Calculated properties

formula  symmetry  case  theory  lowest optical phonon at the zone centre (negative if imaginary) [cm⁻¹]
Ga2TeS  P-3m1  +4.5% shear strain between [1-100] and [0001]  PET-OMat-S+D3(BJ) (machine-learned potential)  15.87